At the r²SCAN+rVV10 level, In-Ga-Zn-Zr-O glass (cation ratio In:Ga:Zn:Zr = 46:28:20:6) (remark: a learned potential made the glass; this method failed its lab check; its conductivities tend to be low) shows a κAF(600 K) of 0.896 W/(m K).
According to r²SCAN+rVV10, a-Si0.58Al0.33Sr0.09O0.7N0.7 (remark: a learned potential made the glass; this method failed its lab check; its conductivities tend to be low) has a κAF(100 K) of 0.438 W/(m K), a κAF(150 K) of 0.676 W/(m K), a κAF(200 K) of 0.855 W/(m K), a κAF(250 K) of 0.987 W/(m K), a κAF(400 K) of 1.22 W/(m K) and a κAF(500 K) of 1.30 W/(m K).
At the r²SCAN+rVV10 level, amorphous Zr66Al22Ti12 oxide (remark: a learned potential made the glass; this method failed its lab check; its conductivities tend to be low) shows a κAF(600 K) of 1.26 W/(m K).
At the r²SCAN+rVV10 level, Zr-Hf-Y-Ti-O glass (cation ratio Zr:Hf:Y:Ti = 47:29:19:5) (remark: a learned potential made the glass; this method failed its lab check; its conductivities tend to be low) shows a κAF(600 K) of 1.10 W/(m K).
At the r²SCAN+rVV10 level, amorphous Ta56W25Ge19 oxide (remark: a learned potential made the glass; this method failed its lab check; its conductivities tend to be low) shows a κAF(600 K) of 0.678 W/(m K).
At the r²SCAN+rVV10 level, Si33.3Al4.9Y2.9O20N38.9 glass (remark: a learned potential made the glass; this method failed its lab check; its conductivities tend to be low) shows a κAF(600 K) of 1.45 W/(m K).
According to r²SCAN+rVV10, Mg-Al-Si-O glass (cation ratio Mg:Al:Si = 39:35:26) (remark: a learned potential made the glass; this method failed its lab check; its conductivities tend to be low) has a κAF(600 K) of 1.51 W/(m K).
According to r²SCAN+rVV10, Zr-Al-Hf-O glass (cation ratio Zr:Al:Hf = 57:33:10) (remark: a learned potential made the glass; this method failed its lab check; its conductivities tend to be low) has a κAF(100 K) of 0.456 W/(m K), a κAF(150 K) of 0.668 W/(m K), a κAF(200 K) of 0.827 W/(m K), a κAF(250 K) of 0.942 W/(m K), a κAF(400 K) of 1.13 W/(m K) and a κAF(500 K) of 1.19 W/(m K).
At the r²SCAN+rVV10 level, (Ta0.6Nb0.4)2O5 glass (remark: a learned potential made the glass; this method failed its lab check; its conductivities tend to be low) shows a κAF(100 K) of 0.378 W/(m K), a κAF(150 K) of 0.508 W/(m K), a κAF(200 K) of 0.599 W/(m K), a κAF(250 K) of 0.664 W/(m K), a κAF(400 K) of 0.774 W/(m K) and a κAF(500 K) of 0.811 W/(m K).
At the r²SCAN+rVV10 level, amorphous Si92O8 at 2.261 g/cm³ (remark: a learned potential made the glass; this method failed its lab check; its conductivities tend to be low) shows a κAF(600 K) of 0.808 W/(m K).
At the r²SCAN+rVV10 level, an amorphous solid of 67.5% SiO2, 32.5% Na2O by moles (remark: a learned potential made the glass; this method failed its lab check; its conductivities tend to be low) shows a κAF(100 K) of 0.413 W/(m K), a κAF(150 K) of 0.540 W/(m K), a κAF(200 K) of 0.620 W/(m K), a κAF(250 K) of 0.675 W/(m K), a κAF(400 K) of 0.769 W/(m K) and a κAF(500 K) of 0.803 W/(m K).
At the r²SCAN+rVV10 level, Al-doped Ta2O5 glass (17 cation % Al) (remark: a learned potential made the glass; this method failed its lab check; its conductivities tend to be low) shows a κAF(600 K) of 0.792 W/(m K).
At the r²SCAN+rVV10 level, In-Sn-W-O glass (cation ratio In:Sn:W = 58:26:16) (remark: a learned potential made the glass; this method failed its lab check; its conductivities tend to be low) shows a κAF(600 K) of 0.802 W/(m K).
At the r²SCAN+rVV10 level, boron-nitrogen glass (74 at.% B and 26 at.% N, 3.061 g/cm3) (remark: a learned potential made the glass; the glass is under strong stress; this method failed its lab check; its conductivities tend to be low) shows a κAF(600 K) of 3.26 W/(m K).
According to r²SCAN+rVV10, (Hf0.6Ti0.4)O2 glass (remark: a learned potential made the glass; this method failed its lab check; its conductivities tend to be low) has a κAF(600 K) of 1.06 W/(m K).
According to r²SCAN+rVV10, Al-Ti-O glass (cation ratio Al:Ti = 71:29) (remark: a learned potential made the glass; this method failed its lab check; its conductivities tend to be low) has a κAF(600 K) of 1.73 W/(m K).